diamond cubic Si (space group Fd-3m), Ga on Si's site next to N on Si's site
functional: DFT-HSE06
association energy for Ga_Si^{-} + N_Si^{+} -> (Ga_Si-N_Si)^{0} (positive means attraction): 1.28 eV

IGZO (space group P2/m), complex of the fluorine interstitial and a magnesium-on-zinc substitution, an ordered alloy
functional: DFT-HSE06
remark: Mg_Zn–F_i can rearrange into a lower defect; F_i can rearrange into a lower defect
association energy for Mg_Zn^{0} + F_i^{2+} -> (Mg_Zn-F_i)^{2+} (positive means attraction): 0.28 eV
association energy for Mg_Zn^{0} + F_i^{0} -> (Mg_Zn-F_i)^{0} (positive means attraction): 0.31 eV
association energy for Mg_Zn^{0} + F_i^{-} -> (Mg_Zn-F_i)^{-} (positive means attraction): 0.32 eV

corundum (alumina), complex of a lanthanum-on-aluminum substitution and a carbon-on-aluminum substitution
functional: DFT-r2SCAN
remark: the host may rearrange around C_Al(-2)
association energy for C_Al^{2-} + La_Al^{0} -> (C_Al-La_Al)^{2-} (positive means attraction): 1.30 eV

zinc-blende ZnTe, complex of a zinc monovacancy and a nitrogen-on-tellurium substitution
functional: DFT-r2SCAN
remark: N_Te–v_Zn can rearrange into a lower defect
association energy for N_Te^{-} + V_Zn^{0} -> (N_Te-V_Zn)^{-} (positive means attraction): -0.13 eV
association energy for N_Te^{-} + V_Zn^{-} -> (N_Te-V_Zn)^{2-} (positive means attraction): -0.28 eV
association energy for N_Te^{-} + V_Zn^{2-} -> (N_Te-V_Zn)^{3-} (positive means attraction): -1.13 eV